La atom inserted into amorphous Ta50Si20N30, starting positions at the largest voids, after relaxation, mean over sites by DFT-r2SCAN (remark: this method missed its lab check; a learned potential made the glass; some hops end in hardly any well; single hops understate the barrier to diffusion) → barrier of the easiest single hop 1.38 eV, solution energy at the easiest hop's saddle (against bulk La) 2.53 eV
Ir atom inserted into amorphous TaN, starting positions at the largest voids, after relaxation, mean over sites by PBEsol on r²SCAN geometries (remark: the same calculation in r2SCAN missed its lab check; a learned potential made the glass; other atoms move most in some hops; the glass settled further at some sites; single hops understate the barrier to diffusion) → barrier of the easiest single hop 1.80 eV, solution energy at the easiest hop's saddle (against bulk Ir) 2.31 eV
Ge atom inserted into amorphous Ti37Al27C36, starting positions at the largest voids, after relaxation, mean over sites by PBEsol on r²SCAN geometries (remark: the same calculation in r2SCAN missed its lab check; a learned potential made the glass; other atoms move most in some hops; single hops understate the barrier to diffusion) → barrier of the easiest single hop 0.99 eV, solution energy at the easiest hop's saddle (against bulk Ge) 1.20 eV
Rh atom inserted into amorphous TaB2, starting positions at the largest voids, after relaxation, mean over sites by PBEsol on r²SCAN geometries (remark: the same calculation in r2SCAN missed its lab check; a learned potential made the glass; other atoms move most in some hops; single hops understate the barrier to diffusion) → barrier of the easiest single hop 1.92 eV, solution energy at the easiest hop's saddle (against bulk Rh) 1.56 eV
Nb atom inserted into amorphous Ti37Al27C36, starting positions at the largest voids, after relaxation, mean over sites by RPBE on r²SCAN geometries (remark: the same calculation in r2SCAN missed its lab check; a learned potential made the glass; other atoms move most in some hops; single hops understate the barrier to diffusion) → barrier of the easiest single hop 1.21 eV, solution energy at the easiest hop's saddle (against bulk Nb) 1.26 eV
Ru atom inserted into amorphous Ti35Al15N50, starting positions at the largest voids, after relaxation, mean over sites by PBEsol on r²SCAN geometries (remark: the same calculation in r2SCAN missed its lab check; a learned potential made the glass; single hops understate the barrier to diffusion) → barrier of the easiest single hop 1.33 eV, solution energy at the easiest hop's saddle (against bulk Ru) 2.45 eV
Pd atom inserted into amorphous Ru50Ta50, starting positions at the largest voids, after relaxation, mean over sites by RPBE on r²SCAN geometries (remark: the same calculation in r2SCAN missed its lab check; a learned potential made the glass; other atoms move most in some hops; single hops understate the barrier to diffusion) → barrier of the easiest single hop 0.92 eV
W atom inserted into amorphous Zr41Si11N48, starting positions at the largest voids, after relaxation, mean over sites by RPBE on r²SCAN geometries (remark: the same calculation in r2SCAN missed its lab check; a learned potential made the glass; single hops understate the barrier to diffusion) → barrier of the easiest single hop 1.39 eV, solution energy at the easiest hop's saddle (against bulk W) 3.06 eV
Al atom inserted into amorphous Ir45Ta55, starting positions at the largest voids, after relaxation, mean over sites by PBEsol on r²SCAN geometries (remark: the same calculation in r2SCAN missed its lab check; a learned potential made the glass; single hops understate the barrier to diffusion) → barrier of the easiest single hop 1.45 eV
an extra Al atom in amorphous Ta36Si14N50, relaxed from the largest voids, mean over sites by RPBE on r²SCAN geometries (remark: the same calculation in r2SCAN missed its lab check; a learned potential made the glass; the glass settled further at some sites; single hops understate the barrier to diffusion) → barrier of the easiest single hop 1.34 eV, solution energy at the easiest hop's saddle (against bulk Al) 1.05 eV
Mo atom inserted into amorphous NbN, starting positions at the largest voids, after relaxation, mean over sites by RPBE on r²SCAN geometries (remark: the same calculation in r2SCAN missed its lab check; a learned potential made the glass; the glass settled further at some sites; other atoms move most in some hops; single hops understate the barrier to diffusion) → barrier of the easiest single hop 1.59 eV, solution energy at the easiest hop's saddle (against bulk Mo) 2.57 eV
Si atom inserted into amorphous Ta36Si14N50, starting positions at the largest voids, after relaxation, mean over sites by PBEsol on r²SCAN geometries (remark: the same calculation in r2SCAN missed its lab check; a learned potential made the glass; some hops don't start from their lowest state; the glass settled further at some sites; single hops understate the barrier to diffusion) → barrier of the easiest single hop 1.16 eV, solution energy at the easiest hop's saddle (against bulk Si) 1.38 eV
Ta atom inserted into amorphous Ru50Ta50, starting positions at the largest voids, after relaxation, mean over sites by DFT-r2SCAN (remark: this method missed its lab check; a learned potential made the glass; single hops understate the barrier to diffusion) → barrier of the easiest single hop 1.29 eV
W atom inserted into amorphous Ta2N, starting positions at the largest voids, after relaxation, mean over sites by PBEsol on r²SCAN geometries (remark: the same calculation in r2SCAN missed its lab check; a learned potential made the glass; the glass settled further at some sites; a lower path may be missing; single hops understate the barrier to diffusion) → barrier of the easiest single hop 2.10 eV, solution energy at the easiest hop's saddle (against bulk W) 2.44 eV
an extra Cu atom in amorphous Ta50Si20N30, relaxed from the largest voids, mean over sites by PBEsol on r²SCAN geometries (remark: the same calculation in r2SCAN missed its lab check; a learned potential made the glass; single hops understate the barrier to diffusion) → barrier of the easiest single hop 0.94 eV, solution energy at the easiest hop's saddle (against bulk Cu) 1.39 eV
Cu atom inserted into amorphous Ti42Si8N50, starting positions at the largest voids, after relaxation, mean over sites by PBEsol on r²SCAN geometries (remark: the same calculation in r2SCAN missed its lab check; a learned potential made the glass; single hops understate the barrier to diffusion) → barrier of the easiest single hop 1.07 eV, solution energy at the easiest hop's saddle (against bulk Cu) 1.54 eV
Al atom inserted into amorphous TaN, starting positions at the largest voids, after relaxation, mean over sites by PBEsol on r²SCAN geometries (remark: the same calculation in r2SCAN missed its lab check; a learned potential made the glass; some hops end in hardly any well; some hops don't start from their lowest state; single hops understate the barrier to diffusion) → barrier of the easiest single hop 1.25 eV, solution energy at the easiest hop's saddle (against bulk Al) 1.52 eV
Mo atom inserted into amorphous TiB2, starting positions at the largest voids, after relaxation, mean over sites by PBEsol on r²SCAN geometries (remark: the same calculation in r2SCAN missed its lab check; a learned potential made the glass; the glass settled further at some sites; single hops understate the barrier to diffusion) → barrier of the easiest single hop 2.52 eV, solution energy at the easiest hop's saddle (against bulk Mo) 1.61 eV
Cu atom inserted into amorphous TiB2, starting positions at the largest voids, after relaxation, mean over sites by DFT-r2SCAN (remark: this method missed its lab check; a learned potential made the glass; the glass settled further at some sites; other atoms move most in some hops; single hops understate the barrier to diffusion) → barrier of the easiest single hop 1.81 eV, solution energy at the easiest hop's saddle (against bulk Cu) 1.80 eV
Ir atom inserted into amorphous Cu50Zr50, starting positions at the largest voids, after relaxation, mean over sites by PBEsol on r²SCAN geometries (remark: the same calculation in r2SCAN missed its lab check; a learned potential made the glass; some hops end in hardly any well; other atoms move most in some hops; single hops understate the barrier to diffusion) → barrier of the easiest single hop 0.55 eV
Ir atom inserted into amorphous W50Si20N30, starting positions at the largest voids, after relaxation, mean over sites by PBEsol on r²SCAN geometries (remark: the same calculation in r2SCAN missed its lab check; a learned potential made the glass; single hops understate the barrier to diffusion) → barrier of the easiest single hop 1.39 eV, solution energy at the easiest hop's saddle (against bulk Ir) 1.54 eV
an extra Mg atom in amorphous Ti42C17N41, relaxed from the largest voids, mean over sites by DFT-r2SCAN (remark: this method missed its lab check; a learned potential made the glass; single hops understate the barrier to diffusion) → barrier of the easiest single hop 0.90 eV, solution energy at the easiest hop's saddle (against bulk Mg) 0.12 eV
Zr atom inserted into amorphous TaN, starting positions at the largest voids, after relaxation, mean over sites by DFT-r2SCAN (remark: this method missed its lab check; a learned potential made the glass; single hops understate the barrier to diffusion) → barrier of the easiest single hop 2.62 eV, solution energy at the easiest hop's saddle (against bulk Zr) 1.50 eV
La atom inserted into amorphous Ti37Al27C36, starting positions at the largest voids, after relaxation, mean over sites by DFT-r2SCAN (remark: this method missed its lab check; a learned potential made the glass; single hops understate the barrier to diffusion) → barrier of the easiest single hop 1.80 eV, solution energy at the easiest hop's saddle (against bulk La) 2.15 eV
Ag atom inserted into amorphous Ta4N5, starting positions at the largest voids, after relaxation, mean over sites by PBEsol on r²SCAN geometries (remark: the same calculation in r2SCAN missed its lab check; a learned potential made the glass; the glass settled further at some sites; some hops end in hardly any well; single hops understate the barrier to diffusion) → barrier of the easiest single hop 2.18 eV, solution energy at the easiest hop's saddle (against bulk Ag) 3.21 eV
an extra Ru atom in amorphous Ru72B28, relaxed from the largest voids, mean over sites by DFT-r2SCAN (remark: this method missed its lab check; a learned potential made the glass; other atoms move most in some hops; a lower path may be missing; single hops understate the barrier to diffusion) → barrier of the easiest single hop 1.79 eV
Pd atom inserted into amorphous Ta2N, starting positions at the largest voids, after relaxation, mean over sites by PBEsol on r²SCAN geometries (remark: the same calculation in r2SCAN missed its lab check; a learned potential made the glass; other atoms move most in some hops; the glass settled further at some sites; single hops understate the barrier to diffusion) → barrier of the easiest single hop 1.78 eV, solution energy at the easiest hop's saddle (against bulk Pd) 1.11 eV
Rh atom inserted into amorphous Ti37Al27C36, starting positions at the largest voids, after relaxation, mean over sites by PBEsol on r²SCAN geometries (remark: the same calculation in r2SCAN missed its lab check; a learned potential made the glass; other atoms move most in some hops; some hops don't start from their lowest state; single hops understate the barrier to diffusion) → barrier of the easiest single hop 0.78 eV, solution energy at the easiest hop's saddle (against bulk Rh) -0.66 eV
Ta atom inserted into amorphous Ta4N5, starting positions at the largest voids, after relaxation, mean over sites by PBEsol on r²SCAN geometries (remark: the same calculation in r2SCAN missed its lab check; a learned potential made the glass; the glass settled further at some sites; single hops understate the barrier to diffusion) → barrier of the easiest single hop 1.40 eV, solution energy at the easiest hop's saddle (against bulk Ta) 1.13 eV
Ag atom inserted into amorphous Ta75Si25, starting positions at the largest voids, after relaxation, mean over sites by RPBE on r²SCAN geometries (remark: the same calculation in r2SCAN missed its lab check; a learned potential made the glass; some hops end in hardly any well; some hops don't start from their lowest state; single hops understate the barrier to diffusion) → barrier of the easiest single hop 1.01 eV, solution energy at the easiest hop's saddle (against bulk Ag) 3.29 eV
Nb atom inserted into amorphous Ta36Si14N50, starting positions at the largest voids, after relaxation, mean over sites by DFT-r2SCAN (remark: this method missed its lab check; a learned potential made the glass; the glass settled further at some sites; some hops end in hardly any well; single hops understate the barrier to diffusion) → barrier of the easiest single hop 1.63 eV, solution energy at the easiest hop's saddle (against bulk Nb) 1.42 eV
Mg atom inserted into amorphous Ti37Al27C36, starting positions at the largest voids, after relaxation, mean over sites by RPBE on r²SCAN geometries (remark: the same calculation in r2SCAN missed its lab check; a learned potential made the glass; single hops understate the barrier to diffusion) → barrier of the easiest single hop 1.11 eV, solution energy at the easiest hop's saddle (against bulk Mg) 1.82 eV